Computed values

optB88-vdW//r2SCAN+rVV10 run on OH-terminated amorphous HfO2 (6.7 OH nm⁻²), reaction O-H* + Ru(EtCp)2 → O-Ru(EtCp)* + EtCpH (Ru(EtCp)2 = bis(ethylcyclopentadienyl)ruthenium) at a full inhibitor layer of ethanol (bound by EtOH + OH* → C2H5O* + H2O; 5.9 per nm²), less one molecule per cell,, cell footprint 1.19 nm² (remark: not checked against measurements; one patch of a glass that a learned potential made) finished: reaction energy with the products still adsorbed, referenced to the separated reactants = 1.34 eV, net reaction energy with reactants and products at infinite separation = 2.27 eV
r2SCAN run on Mn impurity in the bcc-Mo Σ3(110) twist GB, one segregated atom for every 0.84 nm² of boundary (remark: only its sign was checked against measurements) finished: Rice-Wang change in cleavage work per impurity atom (negative when embrittling), impurity at its minimum-energy site on either cleaved surface = -0.54 eV, change in work of separation per unit area (solute at its most stable site on either fracture surface) = -0.10 J/m²
B2GP-PLYP-D3(BJ)//ωB97X-D3(BJ) run on gas-phase dissociative ionization e⁻ + NbEtF4 → NbF4 + C2H5⁺ + 2 e⁻ (remark: not checked against measurements) finished: thermochemical threshold E_th(0 K) = 10.33 eV
r2SCAN run on ferroelectric LiNbO3 (R3c), P on O's site finished: nearest-neighbour distance d_NN of P (neighbour: O), charge +5 = 1.51 angstrom, P off-site displacement, q = +5 = 1.42 angstrom, nearest-neighbour distance d_NN of P (neighbour: O), charge +3 = 1.61 angstrom, P off-site displacement, q = +3 = 1.40 angstrom, nearest-neighbour distance d_NN of P (neighbour: Nb), charge -1 = 2.22 angstrom, P off-site displacement, q = -1 = 0.35 angstrom